First-principles data

RPBE run on CrGaS2Br2, sheet finished: ionization potential = 6.19 eV
PW91 run on S5 Se3 Sn4, freestanding sheet, uniaxial ΔL/L0 = -1% along the in-plane direction orthogonal to a shortest lattice vector (remark: doubtful) finished: ionization potential = 6.10 eV
revPBE run on Pt1 S8 Sn1 Zr2, freestanding sheet finished: ionization potential = 6.31 eV
RPBE run on SnPt3S2Se6, sheet, -1.6% uniaxial strain along a shortest lattice vector finished: ionization potential = 5.22 eV
PBEsol run on Ga1 In3 S1 Se3, freestanding sheet (remark: doubtful) finished: ionization potential = 6.01 eV
PBE run on Ge1 S1, freestanding sheet finished: ionization potential = 5.10 eV
revPBE+D3(BJ) run on Cd1 I2, freestanding sheet finished: ionization potential = 6.19 eV
r2SCAN run on Hf1 S2 Se2 Ti1, freestanding sheet finished: ionization potential = 5.89 eV
LDA+SOC run on Pt1 S1 Se1, freestanding sheet, biaxial in-plane strain ε = +1% (remark: doubtful) finished: ionization potential = 6.37 eV
PBE run on Ga4 In2 S3 Se3, freestanding sheet (remark: doubtful) finished: ionization potential = 6.01 eV
HSE06@PBE run on Mo1 Te2, freestanding sheet, uniaxial ΔL/L0 = -0.8% along the in-plane direction orthogonal to a shortest lattice vector finished: ionization potential = 4.96 eV
LDA run on Bi1 Ge1 Sb1 Te4, freestanding sheet, uniaxial Δa/a0 = +3%, with a the shortest lattice vector (remark: doubtful) finished: ionization potential = 4.61 eV
LDA run on Mo1 S2, freestanding sheet finished: ionization potential = 6.17 eV
LAK run on GeBi2STe3, sheet, +4.5% uniaxial strain in its plane, at right angles to a shortest lattice vector, other dimensions held (remark: doubtful: the k-points may have missed a band edge, or a crossing of bands) finished: ionization potential = 5.42 eV
PBEsol run on BaSb2Te4, sheet finished: ionization potential = 5.35 eV
r2SCAN run on WS2, sheet, +2% biaxial strain in its plane finished: ionization potential = 5.77 eV